HSE06 on r²SCAN geometries gives an In atom (with a share of the trapped electrons; neighbours O at 2.13, 2.17, 2.39 and 2.42 Å; nearest metal Zn at 2.63 Å; 2.0 Å from the defect) at an O vacancy (charge 0; the missing O was bonded to 3 In and 1 Zn; nearest metals Zn at 1.5 Å, In at 2.0 Å, In at 2.4 Å, In at 2.7 Å and In at 3.4 Å) in amorphous InGaZnO_x (In/Ga/Zn molar ratio 3/1/2) (remark: such values missed their lab check, which had only other elements; a learned potential made the glass; includes a lasting rearrangement of the glass) a ¹¹⁵In quadrupolar coupling constant C_Q of -365 MHz and an EFG tensor asymmetry of 0.54.

LAK on r²SCAN geometries gives an In atom (bonded to 6 O; 3.20 Å from the defect) at an O vacancy holding one H (charge +1; as H on metal; the missing O was bonded to 1 In and 2 Zn; nearest metals Zn at 1.8 Å, In at 2.2 Å, Zn at 2.3 Å, In at 2.8 Å and Ga at 3.1 Å) in a-InGaZnO4 cooled at a rate of 270 × 10¹² K/s (remark: such values missed their lab check, which had only other elements; a learned potential made the glass; includes a lasting rearrangement of the glass) a ¹¹⁵In quadrupolar coupling constant C_Q of -109 MHz.

HSE06 on r²SCAN geometries predicts that an In atom (bonded to 6 O; 3.73 Å from the defect) at an O vacancy holding one H (charge +1; as H on metal; the missing O was bonded to 4 In; nearest metals In at 2.1 Å, In at 2.2 Å, In at 2.3 Å, In at 2.6 Å and In at 3.5 Å) in amorphous In-Ga-Zn oxide (In:Ga:Zn = 10:1:1) (remark: such values missed their lab check, which had only other elements; a learned potential made the glass) has a ¹¹⁵In quadrupolar coupling constant C_Q of 163 MHz.

HSE06 on r²SCAN geometries predicts that an In atom (bonded to 6 O; 3.92 Å from the defect) at an O vacancy holding one H (charge -1; as H on metal; the missing O was bonded to 3 In; nearest metals In at 1.9 Å, In at 2.0 Å, In at 2.4 Å, In at 2.7 Å and Zn at 4.0 Å) in a-In-Zn-O (cation ratio In:Zn = 5:1) (remark: such values missed their lab check, which had only other elements; a learned potential made the glass; the structure isn't a minimum in HSE06; it may ionize in a larger cell; metals trap two of the electrons, and in HSE06 such forms are almost never as stable as charge +1) has a ¹¹⁵In quadrupolar coupling constant C_Q of 147 MHz.